{"formula": "Ba13In2", "sg": "P-1", "xc": "r2SCAN", "formation energy [eV per atom]": -0.16}
{"formula": "Zn2CrTa2O8", "sg": "C2/c", "xc": "r2SCAN+U shifted to the HSE06 gap", "refractive index at long wavelengths": 2.15, "electronic permittivity": 4.64, "refractive index at 589 nm": 2.29, "birefringence at long wavelengths": 0.039, "birefringence at 589 nm": 0.114, "onset of direct absorption at 1 per μm [eV]": 2.32}
{"formula": "Na4LiPa3S8", "sg": "R-3m", "xc": "r2SCAN", "field gradient Vzz (Li) [×10²¹ V/m²]": 0.01}
{"formula": "Ba2MgCl6", "sg": "P2_1/c", "xc": "r2SCAN", "r2SCAN gap without the coupling [eV]": 6.30}